Computed values

Within HSE06 on r2SCAN geometries, an O atom (bonded to 2 In, 1 Ga and 1 Zn; 2.03 Å from the defect) at an O vacancy holding two H (charge +2; as one H on metal and a hydroxyl; the missing O was bonded to 2 Ga and 1 Zn; nearest metals Ga at 2.0 Å, Zn at 2.1 Å, Ga at 2.5 Å, Ga at 3.1 Å and In at 3.4 Å) in am-InGaZnO4 (remark: such values missed their lab check; a learned potential made the glass; the sign means little, as η is near 1) is found to have a ¹⁷O quadrupole coupling constant (C_Q) of -2.31 MHz.